rev-vdW-DF2//r²SCAN+rVV10 run on Ge(100)-(2×1), with one H on each dimer atom, etch step (*Ge)2(*GeH)Ge• + HCl(g) → (*Ge)2(*GeH)GeCl + H(g) (the dangling bond taking Cl from HCl), 1.28 nm² cell (remark: r2SCAN+rVV10 missed its lab check on barriers; semilocal DFT tends to lower or remove radicals' barriers) finished: intrinsic activation barrier (referenced to the adsorbed reactants) = 1.12 eV, barrier height relative to the separated reactants = 0.88 eV, reverse barrier height measured from the adsorbed product state = -0.02 eV, maximum energy increase from any state to any later state along the reaction path, counting desorption = 1.17 eV
HSE06-D3(BJ)//r²SCAN+rVV10 run on (101) surface of α-cristobalite SiO2 with 4.9 fluorine atoms per square nanometer, etch step (*O)SiF3 + HF(g) + NH3(g) → *OH + NH3(g) + SiF4(g) (HF breaking the last Si-O back bond, with NH3 as the proton's relay; once the site has reacted with 2 HF), 1.63 nm² cell (remark: r2SCAN+rVV10 missed its lab check on barriers; a barrierless path may exist; a higher saddle may lie on the way; the saddle covers only a later part of the step) finished: E_a from the start of the path = 0.46 eV, barrier height relative to the separated reactants = -1.15 eV, maximum energy increase from any state to any later state along the reaction path, counting desorption = 1.45 eV
RPBE//r²SCAN+rVV10 run on hydroxylated Al2O3(0001) of the α phase, with 15.3 bridging OH groups per nm², reaction O-H* + O-In(OH)2* → (O)2In(OH)* + H2O (condensation; following O-H* + InMe3 → O-InMe2* + CH4 and then O-InMe2* + H2O → O-InMe(OH)* + CH4 and then O-InMe(OH)* + H2O → O-In(OH)2* + CH4; the grafted In is bonded to one O and two OH of the surface), 1.37 nm² cell (remark: not checked against measurements) finished: activation energy E_a = 0.77 eV, E_a,rev (from adsorbed products) = 0.18 eV, overall barrier height including desorption, max(E_j − E_i) over all states i and later states j = 0.84 eV
RPBE//r²SCAN+rVV10 run on hydrogen-terminated silicon (110) with one Si-H bond per top-layer atom, etch step (*Si)(*SiH)SiI2 → the surface without it + SiI2(g) (SiI2 leaving; once the site has reacted with 1 HI), 1.25 nm² cell (remark: r2SCAN+rVV10 missed its lab check on barriers) finished: ΔE‡ = 0.72 eV, reverse barrier height measured from the adsorbed product state = 1.01 eV
r²SCAN+rVV10 run on clean Si0.5Ge0.5(100) p(2×2) with asymmetric dimers, etch step (*Ge)(*GeF)(*Si)SiF → the surface without it + SiF2(g) (SiF2 leaving, with its neighbour's F; once the site has reacted with 1 F2), 1.22 nm² cell (remark: this method missed its lab check on barriers; for the first to leave a perfect terrace; it's only for a move to another site; one random arrangement of the alloy; the saddle may be that of another motion) finished: ΔE‡ = 2.89 eV, backward barrier from a reaction intermediate = 1.02 eV, maximum energy increase from any state to any later state along the reaction path, counting desorption = 3.33 eV
HSE06-D3(BJ)//r²SCAN+rVV10 with a ωB97M-V cluster correction run on β-Si3N4(0001) with F and NH coverages of 6.0 and 6.0 nm⁻², etch step (*N)2SiF2 + HCl(g) → (*N)SiClF2 + *NH (HCl breaking the Si-N back bond; once the site has reacted with 1 HF; the site also has a dative bond to *NH2), 1.50 nm² cell (remark: r2SCAN+rVV10 missed its lab check on barriers) finished: intrinsic activation barrier (referenced to the adsorbed reactants) = 2.41 eV, barrier height relative to the separated reactants = 2.08 eV
r²SCAN+rVV10 run on otherwise hydrogen-covered GaN(0001) surface, reaction SiH3* + H* → SiH4(g) (recombinative desorption) at two neighbouring top atoms (Ga-SiH3 and Ga-H), H on three top atoms in four, 1.05 nm² cell (remark: this method missed its lab check on barriers; a higher saddle may lie on the way; the saddle covers only a later part of the step; the surface rearranged as it relaxed) finished: barrier height = 2.33 eV, energetic span δE, max(E_j − E_i) with state j after state i, desorption included = 2.57 eV